Calculated properties

With r2SCAN with HSE06 band edges, we obtain for crystalline HfWN2 on amorphous Al2O3 (remark: a learned potential made the glass; doubtful) a barrier height Φ_Bp of 3.777 eV. With r2SCAN with HSE06 band edges, we obtain for a crystalline TiAlN2 gate on a-ZrO2, with 7 O/nm² at the interface (remark: a learned potential made the glass; doubtful) a barrier height Φ_Bp of 1.894 eV. Calculations on an Ir3Ta gate on a-HfO2 with r2SCAN with HSE06 band edges (remark: a learned potential made the glass; doubtful) yield a barrier height Φ_Bp of 3.476 eV. Calculations on AuTa on amorphous ZrO2 with r2SCAN with HSE06 band edges (remark: a learned potential made the glass; doubtful) yield a barrier height Φ_Bp of 3.778 eV. With r2SCAN with HSE06 band edges, we obtain for a largely disordered Al3Cu gate on a-ZrO2, with 2 O/nm² at the interface (remark: a learned potential made the glass; doubtful) a barrier height Φ_Bp of 4.321 eV. With r2SCAN with hybrid band edges, we obtain for the a-Sc0.7Hf0.3O1.41N0.16/GaN interface (remark: a learned potential made the glass) a valence band offset (VBO, barrier for holes) of 0.215 eV. With r2SCAN with hybrid band edges, we obtain for the a-Ti0.7Ba0.3O1.7/4H-SiC interface (remark: a learned potential made the glass) a valence band offset (VBO, barrier for holes) of 2.313 eV. Calculations on Os3W on amorphous SiO2 with r2SCAN with HSE06 band edges (remark: a learned potential made the glass; doubtful) yield a barrier height Φ_Bp of 4.723 eV. Calculations on largely disordered Au3Ca on amorphous Al2O3 with 2 O/nm² between them with r2SCAN with HSE06 band edges (remark: a learned potential made the glass; doubtful) yield a barrier height Φ_Bp of 3.958 eV. Calculations on an AlCr gate on a-HfSiO4 with r2SCAN with HSE06 band edges (remark: a learned potential made the glass; doubtful) yield a barrier height Φ_Bp of 4.907 eV. Calculations on a Pd3Mn gate on a-Al2O3 with r2SCAN with HSE06 band edges (remark: a learned potential made the glass; doubtful) yield a barrier height Φ_Bp of 3.506 eV. With r2SCAN with HSE06 band edges, we obtain for a crystalline CdMo gate on a-HfSiO4, with 4.5 O/nm² at the interface (remark: a learned potential made the glass; doubtful) a barrier height Φ_Bp of 3.899 eV.